At the WC level, the indium aluminum nitride In2AlN3 (P-3m1) (at 8 GPa) shows an electron effective mass of 0.16 m_0.
According to SCAN, GaAl3PAs3 (Cm) (+1.6% uniaxial strain along [010], other dimensions held) (remark: doubtful) has an electron effective mass of 0.13 m_0.
According to DFT (r2SCAN), the lutetium yttrium oxide Lu4Y2O9 (R3) has an electron effective mass of 0.81 m_0.
According to RPBE, anatase TiO2 (I4_1/amd) (+1% biaxial strain in the (110) plane, other dimensions held) has an electron effective mass of 0.63 m_0. Experiment gives unstrained TiO2 (anatase, I41/amd) an electron mass of 1 m_e (smallest effective mass, slightly oxygen-deficient).
According to PBE+D3(BJ), ReSSe (P-1) (-2% biaxial strain in the (001) plane) has an electron effective mass of 1.13 m_0.
At the r2SCAN+D3(BJ)-ATM level, the indium sulfide InS (P6_3mc) shows an electron effective mass of 0.18 m_0. In experiments on InS (orthorhombic, Pnnm), the electron mass is 0.4 m_e.
At the DFT (r2SCAN) level, KCuH2O2 (C2) (at 10 GPa) shows an electron effective mass of 0.70 m_0.
According to DFT (PBEsol), the barium strontium titanium oxide BaSrTi2O6 (Fm-3m) (-1% biaxial strain in the (111) plane) has an electron effective mass of 0.54 m_0.
According to DFT (PBE), a sheet of P2Se3 (-1% uniaxial strain in its plane, at right angles to a shortest lattice vector) (remark: doubtful: it relaxed to a cell whose proportions differ from the given one's by over 8%) has an electron effective mass of 1.22 m_0.
At the DFT (r2SCAN) level, the tantalum vanadium niobium oxide TaVNb2O10 (Cm) (at 5 GPa) (remark: doubtful: the cells may differ in a second way, such as a distortion that only some of them made, so their differences needn't come from the stated change) shows an electron effective mass of 0.99 m_0.
At the DFT (PBEsol) level, AlInN2 (Cm) (+1.5% biaxial strain in the (001) plane, other dimensions held) shows an electron effective mass of 0.15 m_0.
At the DFT (PBEsol) level, LuTaO4 (Immm) shows an electron effective mass of 1.48 m_0.
At the GLLB-SC level, In3GaSe3S (P3m1) (+1% biaxial strain in the (0001) plane) shows an electron effective mass of 0.11 m_0.
According to SCAN, Mg4S3Te (Pm) (+2.25% uniaxial strain along [010], other dimensions held) has an electron effective mass of 0.26 m_0.
According to mBJ, Mg2SiGeO6 (Cm) has an electron effective mass of 0.51 m_0.
At the DFT (LDA) level, Ga2Al3P3As2 (Cm) (-3% biaxial strain in the (100) plane) shows an electron effective mass of 0.33 m_0.
At the PW91 level, the tungsten molybdenum oxide W3MoO12 (I4mm) (-1% biaxial strain in the (001) plane) (remark: doubtful: the gap is so narrow that the bands may be inverted) shows an electron effective mass of 0.23 m_0.
At the DFT (PBE) level, WAs2O7 (P2_1/c) (+2.4% biaxial strain in the (010) plane, other dimensions held) shows an electron effective mass of 1.02 m_0.
According to DFT (LDA), Mg2CdHg2Te5 (I-4m2) (+1.5% biaxial strain in the (110) plane) has an electron effective mass of 0.05 m_0.
According to DFT (r2SCAN), SiO2 (Fddd) (+1% biaxial strain in the (001) plane, other dimensions held) has an electron effective mass of 0.51 m_0. Experimentally, SiO2 (amorphous) has an electron mass of 0.5 m_e (film, tunnelling effective mass, thermally grown thin oxide, Fowler-Nordheim tunnelling).
According to DFT (r2SCAN), Si2GeN4 (P2_1/m) (+3.6% shear strain between [100] and [010]) has an electron effective mass of 0.42 m_0.
At the GFN1-xTB (tight binding) level, PbSi5C6 (P31m) shows an electron effective mass of 0.74 m_0.
At the PBE+D3(BJ) level, Na2SO (P31m) shows an electron effective mass of 0.49 m_0.
At the DFT (PBE) level, hexagonal diamond Si (P6_3/mmc) (+0.5% biaxial strain in the (10-10) plane) shows an electron effective mass of 0.28 m_0. Experiment gives unstrained Si (phase not stated) an electron mass of 0.19 m_e (smallest effective mass).
According to DFT (PBEsol), SnGeO4 (Pmn21) (+4.5% uniaxial strain along [100]) has an electron effective mass of 0.16 m_0.
According to DFT (PBEsol), ScBN2 (P3m1) (remark: doubtful) has an electron effective mass of 1.47 m_0.
According to DFT (PBEsol), BaSrZr2O6 (Amm2) has an electron effective mass of 0.58 m_0.
At the DFT (PBEsol) level, Cu6Hg3As4S12 (R3) (-2% uniaxial strain along [0001]) shows an electron effective mass of 0.09 m_0.
At the DFT (PBEsol) level, Mg2Zn3O5 (I-4m2) (remark: doubtful: the differences between the cells may be largely numerical noise or rounding) shows an electron effective mass of 0.24 m_0.
At the DFT (PBE) level, the copper gallium aluminum oxide Cu2GaAlO4 (P2/m) (at 10 GPa) shows an electron effective mass of 0.57 m_0.
According to DFT (PBEsol), the barium calcium tin oxide BaCaSn2O6 (P4/mmm) (on the lattice of BaPbSn2O6) has an electron effective mass of 0.18 m_0.
According to DFT (LDA), Ge4SSe2Te (Cm) has an electron effective mass of 0.24 m_0.